formula & symmetry & theory & result \\
\hline
FeNiAl2 & P4/mmm & r2SCAN & first-neighbor distance r(Fe–Al) 2.46 Å; first-neighbor distance r(Ni–Al) 2.51 Å \\
AcRh(AsO4)2 & C2/m & r2SCAN & first-neighbor distance r(As–O) 1.66 Å; first-neighbor distance r(Rh–O) 2.00 Å; first-neighbor distance r(Ac–O) 2.58 Å \\
Cs2MoBr2F4 & I4/mmm & r²SCAN+U+rVV10 & first-neighbor distance r(Mo–F) 1.94 Å; first-neighbor distance r(Mo–Br) 2.59 Å; first-neighbor distance r(Cs–F) 3.39 Å \\
LaCu$_{2}$Zn$_{5}$ & No. 71 & r2SCAN & first-neighbor distance r(Cu–Zn) 2.37 Å; first-neighbor distance r(La–Cu) 3.11 Å \\
AgAuS$_{2}$ & No. 14 & r2SCAN & first-neighbor distance r(Au–S) 2.36 Å; first-neighbor distance r(Ag–S) 2.46 Å \\
CrP2 & Cmc21 & r2SCAN & shortest P–P bond length 2.16 Å; first-neighbor distance r(Cr–P) 2.34 Å \\
Y$_{3}$ScSb$_{4}$ & No. 65 & r²SCAN+rVV10 & first-neighbor distance r(Sc–Sb) 2.99 Å; first-neighbor distance r(Y–Sb) 3.05 Å \\
LaCu$_{3}$Al$_{2}$ & No. 65 & r2SCAN & shortest Cu–Cu bond length 2.55 Å; first-neighbor distance r(Cu–Al) 2.61 Å; first-neighbor distance r(La–Cu) 3.04 Å \\
Ce2Pt8P & Amm2 & r2SCAN & first-neighbor distance r(Pt–P) 2.21 Å; shortest Pt–Pt bond length 2.66 Å; first-neighbor distance r(Ce–Pt) 3.01 Å \\
LaY$_{4}$P$_{5}$ & No. 71 & r2SCAN & first-neighbor distance r(Y–P) 2.84 Å; first-neighbor distance r(La–P) 2.89 Å \\
Sr$_{2}$AgGa$_{3}$Ge$_{4}$ & No. 115 & r2SCAN & first-neighbor distance r(Ga–Ge) 2.49 Å; first-neighbor distance r(Ag–Ge) 2.67 Å; first-neighbor distance r(Sr–Ag) 3.43 Å \\
La$_{12}$Zn$_{5}$Sn & No. 71 & r2SCAN & shortest Zn–Zn bond length 2.58 Å; first-neighbor distance r(La–Zn) 3.03 Å; first-neighbor distance r(La–Sn) 3.42 Å \\